Calculated properties

Cu4CdZnSi2S8 (P-42m) by DFT (r2SCAN) → magnetic moment 0.00 μ_B/atom
Hf4C3O(010) surface (Cmmm, no. 65) by r2SCAN+rVV10 → surface energy per unit area 2.10 J/m²
La8YSc7O24 (P-1) by hybrid DFT (HSE06) → theoretical density 5.84 g/cc, energy relative to competing phases 12 meV/atom
Ir2Si(210) surface (Pnma, no. 62) by DFT-PBEsol → electron work function 5.12 eV